Computed values

RbNa₂Sc₃Se₆ [Cm] | DFT (r2SCAN) | atomic volume: 25 Å³/atom
CaLaNi₂As₂ [P-3m1] | hybrid DFT (HSE06) | average DOS within approximately ±0.2 eV of the Fermi level: 0.228 states/eV per atom
Cs2PbF6 [P-3m1], at 6 GPa | hybrid DFT (HSE06) | atomic volume: 17 Å³/atom
TiRhAu [C2/c], in the TiRhCu lattice | vdW-DF-C09 | average DOS within approximately ±0.2 eV of the Fermi level: 0.445 states/eV per atom
CdHfN₂ [I-42d] | DFT (r2SCAN) | D_calc: 8.522 g/cc | average nearest-neighbour interatomic distance: 2.110 angstrom | lattice constant a: 5.027 angstrom | lattice constant c: 9.836 angstrom | mean distance d_avg of the 4 nearest atoms from the Cd site: 2.283 angstrom
Hf₂ZnGa₃ [R-3m] | DFT (r2SCAN) | product of resistivity and electron mean free path along the c direction: 24.30 10⁻¹⁶ Ω m²
Ti₃TaIn₂ [P4/mmm], under 10 GPa | DFT-LDA | average DOS within approximately ±0.2 eV of the Fermi level: 0.675 states/eV per atom
Cs₂CaICl₃ [Immm] | PET-MAD-S 1.6 (machine-learned potential) | E_form: -2.3 eV per atom